Computed values

## smooth, clean C40-NbSi$_2$(10$\bar{1}$1) surface, Si-terminated, cut with its top layer 0.50 Å above the next (Nb/Si) layer, primitive surface cell
r2SCAN results
surface interlayer relaxation Δd$_{12}$/d$_0$ (negative for contraction): 0.8 %

## CsCl-type NiAl(111), Al termination, smooth bare surface, primitive surface cell
r2SCAN results
surface interlayer relaxation Δd$_{12}$/d$_0$ (negative for contraction): 1.6 %